First-principles data

According to DFT-HSE06, Cd incorporated on the Ga sublattice in β-Ga2O3 (C2/m) (octahedral Ga site, charge -1) has a minimum cadmium–oxygen separation r_min of 2.15 Å, a bond-stretching force constant k between Cd and its nearest O neighbor of 7.3 eV/Å², a 2nd to 3rd shortest Cd–O interatomic distance of 2.18 Å, a k_stretch(Cd–O) for the 2nd–3rd closest O atoms to Cd of 6.5 eV/Å², a Cd–O distance (4th nearest O atom) of 2.27 Å and a spring constant along the line from cadmium to the 4th closest oxygen atom of 4.1 eV/Å².